First-principles data

DD-PBE0 gives a peroxide center from intrinsic hole trapping (q = +2) in InGaZnO<sub>4</sub> quenched to the amorphous state at 270 K/ps (on atoms within a few Å of an O site at the top of the valence band, originally bonded to Zn at 1.84 Å, Ga at 1.89 Å, Zn at 1.92 Å) (remark: a learned potential made the glass; not checked against measurements, and a related check on crystals missed; one site in one model) an E<sub>CBM</sub> - E(2+/0) of 2.09 eV and an E(2+/0) - E<sub>VBM</sub> of 1.42 eV.